Calculated properties

## CdAg4Ge2S7 (Cc), nonmagnetic calculation
r²SCAN+rVV10 results
crystal binding energy relative to isolated atoms: 3.46 eV atom⁻¹

## Zr2Ta3Ga2Ge2 (P21/c)
DFT-r2SCAN results
crystal binding energy relative to isolated atoms: 6.06 eV atom⁻¹
density of states at the Fermi energy: 0.326 per eV per atom

## BaPt2SnBi (P21/m)
DFT-r2SCAN results
crystal binding energy relative to isolated atoms: 4.57 eV atom⁻¹
density of states at the Fermi energy: 0.448 per eV per atom